At the ωB97M(2) with measured sublimation enthalpies level, the net deposition reaction WCl₅ (g) + 5⁄4 N₂H₄ (g) -> W (s) + 5⁄4 N₂ (g) + 5 HCl (g) (remark: the same calculation in ωB97M-V missed its lab check) shows a ΔH_rxn(298 K) of -0.93 eV. According to ωB97M(2) with measured sublimation enthalpies, the reaction 1/3 [CuCl]3(g) + 1/2 H2O(g) → Cu(s) + 1/4 O2(g) + HCl(g) (remark: the same calculation in ωB97M-V missed its lab check) has a ΔH_rxn(298 K) of 1.34 eV.